First-principles data

band alignment (HSE06, as a correction to r2SCAN+rVV10) run on barium hexafluorostannate (BaSnF6) [R-3, rhombohedral], (11-20) face, against: Si finished: HSE06 electron injection barrier from silicon at the most stable face = 1.07 eV, HSE06 hole injection barrier from silicon at the most stable surface = 5.64 eV, lowest barrier to carrier injection from silicon with the HSE06 hybrid functional = 1.07 eV
band alignment (HSE06, as a correction to r2SCAN+U+rVV10) run on MgNi4O8 [R-3m, rhombohedral], (0001) face (remark: about 1.9 eV less on a face of like energy; a learned potential puts a cut that couldn't be used 0.11 J/m² lower) finished: HSE06 electron injection barrier from silicon at the most stable face = 1.01 eV
band alignment (HSE06, as a correction to r2SCAN+rVV10) run on Rb3Na(TeO3)2 [P-3, trigonal], (0001) face, against: Si finished: HSE06 electron injection barrier from silicon at the most stable face = 4.15 eV, HSE06 hole injection barrier from silicon at the most stable surface = -0.49 eV, lowest barrier to carrier injection from silicon with the HSE06 hybrid functional = -0.49 eV